{"formula": "t-phase (P42/nmc) Hf0.5Zr0.5O2(100) capacitor with shorted top and bottom Mo(110) electrodes", "case": "8 cation planes thick, ordered alloy, clamped to the polar phase's lattice, pseudocubic indices, fourfold axis in the plane along the polar phase's long axis, bcc Mo strained to fit the film, abrupt single-domain model, at the wider of its two interfaces", "xc": "r2SCAN+rVV10", "remark": "not checked against measurements", "number of contacts per unit area between film O and electrode Mo atoms [per nm²]": 16.4, "minimum distance between O in the film and Mo in the electrode [angstrom]": 2.10, "average length of interfacial contacts between O atoms of the film and Mo atoms of the electrode [angstrom]": 2.17, "number of contacts per unit area between film Zr and electrode Mo atoms [per nm²]": 15.1, "minimum distance between Zr in the film and Mo in the electrode [angstrom]": 2.85, "average length of interfacial contacts between Zr atoms of the film and Mo atoms of the electrode [angstrom]": 3.34}